Q: What does r2SCAN meta-GGA give for YTiGa (P4/nmm)?
A: The resistivity times mean free path, ρλ (along c) is 23.53 10⁻¹⁶ Ω m², the Poisson's ratio (Hill average) is 0.265, the longitudinal speed of sound in a polycrystal is 5.077 km/s, the transverse speed of sound in a polycrystal is 2.871 km/s and the elastic Debye temperature is 341.0 K.